Calculated properties

MnFe<sub>2</sub>O<sub>5</sub> (Pnnm) by PBEsol+DMFT at 600 K with no U on the anions => DMFT absorption onset (α = 5 μm⁻¹) in the insulating state 1.5 eV, optical absorption coefficient α at λ = 633 nm (DMFT) 8.9 per μm, reflectance at a wavelength of 633 nm from dynamical mean-field theory 19 %, energy gap of the paramagnetic state in the DFT+DMFT calculation of optical properties 1.0 eV, share of incident solar energy absorbed by a 200 nm thin film in DMFT 61 %
triclinic NiV<sub>2</sub>O<sub>6</sub> by r²SCAN+DMFT at 600 K with no U on the anions => DMFT absorption onset (α = 5 μm⁻¹) in the insulating state 2.6 eV, share of incident solar energy absorbed by a 200 nm thin film in DMFT 17 %, optical absorption coefficient α at λ = 633 nm (DMFT) 0.0 per μm, reflectance at a wavelength of 633 nm from dynamical mean-field theory 20 %, energy gap of the paramagnetic state in the DFT+DMFT calculation of optical properties 2.3 eV